DFT results

alpha-SnO, Y–H defect pair (Y_Sn–H_i), charge state 0, C_4v symmetry
functional: PBEsol at r²SCAN's lattice
bond length H-Y (at the defect): 2.082 Å